With PBE+D3(BJ), we obtain for substitutional iodine on the tellurium site (I_{Te}) in BiSbSe₂Te in R3m (1 in 7) a substitution energy E_sub of 0.1 eV.